DFT results

According to DFT-PBEsol, KAgCl2 (#123) (remark: doubtful: the cell and its end members may not have kept one structure) has an enthalpy of mixing ΔH_mix from the Fm-3m end members AgCl and KCl of 89.80 meV per atom.